Simulation summary

An ordered monolayer of the alcohol C8H18O (R-OH → RO* + ½ H2, R = octyl) on (0001) face of bare cobalt (grafting density 3.81 molecules/nm², 1 per simulation cell) was studied in rev-vdW-DF2 (remark: this kind of calculation missed its lab check; such changes were mostly too negative), where its ΔΦ equals -1.85 eV.